We ran RPBE against the same mixture on CaAlF5 [Pnma] (compare: mixture) and found that its energy above the competing-phase mixture (RPBE) is -31 meV/atom.

When Mn2CrBr6 [Pnnm] (element: Cr) is calculated with r2SCAN+U+V (U and V by linear response), the maximum local magnetic moment (r2SCAN+U+V) is 4.58 Bohr magnetons.

We ran HSE06 hybrid DFT on Rb2CrF4 [P4/mmm] and found that its calculated E_g is 4.29 eV.

We ran r2SCAN+rVV10 on MnSb2Te4 [R-3m] and found that its largest local moment is 4.42 Bohr magnetons, its μ_0M is 0.00 T and its min(E_non-FM) − E_FM is -5 meV per magnetic atom.

We ran r2SCAN+D4 on SiH2Cl2 [Cmcm] and found that its E_f is -0.75 eV atom⁻¹.

When Lu2NCl3 [C2/c] is calculated with DFT (PBE), the mean atomic volume is 23.4 Å³ per atom.

When Cr4Sb3AsO16 [Pmm2] is calculated with r2SCAN+U, the mean atomic volume is 10.5 Å³ per atom.

We ran r2SCAN+rVV10 on Tl4SiS4 [Cc] and found that its mean atomic volume is 26.9 Å³ per atom.

We ran r2SCAN meta-GGA on U5Si4 [C2/m] and found that its largest local moment is 1.32 Bohr magnetons, its μ_0M is 0.00 T, its magnitude of the spin polarization at the Fermi level is 0.0 % and its min(E_non-FM) − E_FM is -9 meV per magnetic atom.

We ran r2SCAN meta-GGA on LuMn5Bi6 [P-31m] and found that its net spin moment is 1.68 μB per atom.

We ran DFT (PBE) on TiO2 [I4_132] and found that its net spin moment is 0.00 μB per atom.

We ran r2SCAN meta-GGA on Pd2Au2Sn5Bi3 [P1] (spin polarization neglected) and found that its bulk modulus K is 74 GPa.

We ran DFT (PBE) on Sc2TiCo2 [I4/mmm] and found that its largest local moment is 0.70 Bohr magnetons, its μ_0M is 0.00 T, its magnitude of the spin polarization at the Fermi level is 0.0 % and its min(E_non-FM) − E_FM is -4 meV per magnetic atom.

When LaAuIn [P-62m] is calculated with r2SCAN meta-GGA, the occupied Au d-band center is -5.08 eV.

We ran r2SCAN+U on Cu4VSCl6 [F-43m] and found that its largest local moment is 2.44 Bohr magnetons, its μ_0M is 0.04 T, its magnitude of the spin polarization at the Fermi level is 96 % and its min(E_non-FM) − E_FM is 99 meV per magnetic atom.

When La2Au3Sb [Pmm2] is calculated with r2SCAN meta-GGA, the E_f is -0.96 eV atom⁻¹.

We ran HSE06 hybrid DFT on ZnBe2N2 [P4_2/nmc] and found that its calculated smallest direct band-gap energy E_g,dir is 4.22 eV.

We ran r2SCAN meta-GGA on Rb2LiBiF6 [Fm-3m] and found that its crystallographic density D_x is 5.11 g/cc, its energy relative to competing phases is 39 meV/atom and its cohesion energy is 3.92 eV atom⁻¹.

We ran r2SCAN meta-GGA on Be2PN3 [Cc] and found that its net spin moment is 0.00 μB per atom.

When ZnHfN2 [P6_3mc] is calculated with r2SCAN meta-GGA, the net spin moment is 0.00 μB per atom.

When CsSnBr3 [P2_12_12_1] (spin polarization neglected) is calculated with HSEsol, the E_f is -1.30 eV atom⁻¹.

We ran r2SCAN+rVV10 on Li5ZnSnSb [R3m] and found that its mean atomic volume is 17.1 Å³ per atom.

When BiSnSbO6 [P312] is calculated with r2SCAN meta-GGA, the crystallographic density D_x is 7.34 g/cc, the energy relative to competing phases is 30 meV/atom and the cohesion energy is 4.40 eV atom⁻¹.

When Rb2PbCl6 [Fm-3m] is calculated with HSE06 hybrid DFT, the calculated smallest direct band-gap energy E_g,dir is 2.29 eV and the calculated fundamental gap including spin–orbit effects is 2.29 eV.

When KRh2Te2 [I4/mmm] is calculated with r2SCAN meta-GGA, the crystallographic density D_x is 6.59 g/cc, the cohesion energy is 3.78 eV atom⁻¹ and the DOS at the Fermi level is 0.75 per eV per atom.

When Na3MnPO [P4/nmm] is calculated with r2SCAN meta-GGA, the calculated smallest direct band-gap energy E_g,dir is 0.47 eV.

When Rh2Pt7B [P6_3/mmc] is calculated with r2SCAN meta-GGA, the μ_0M is 0.18 T, the magnitude of the spin polarization at the Fermi level is 13 % and the min(E_non-FM) − E_FM is 1 meV per magnetic atom.

When GdNbReB6 [Pmma] is calculated with r2SCAN meta-GGA, the mean atomic volume is 10.1 Å³ per atom.

When Sr2ScUO6 [Fm-3m] is calculated with r2SCAN meta-GGA, the E_f is -3.51 eV atom⁻¹.

We ran r2SCAN+rVV10 on LiTlSe2 [I-42d] and found that its crystallographic density D_x is 5.73 g/cc, its energy relative to competing phases is 0 meV/atom and its cohesion energy is 3.06 eV atom⁻¹.

When Ag2Se [Cmcm] is calculated with r2SCAN+D4, the net spin moment is 0.00 μB per atom.

When Cs2KScF6 [Fm-3m] is calculated with r2SCAN meta-GGA, the E_f is -3.60 eV atom⁻¹.